DFT results

the P-doped (11-22)[1-100] symmetric tilt GB in hcp Ru (solute at the most compressed Ru site of the GB, 1 atom per 0.95 nm²) was studied in r²SCAN (remark: this method missed its lab check), where its energy change on moving the solute from a substitutional site in bulk Ru to the segregation site equals -0.13 eV.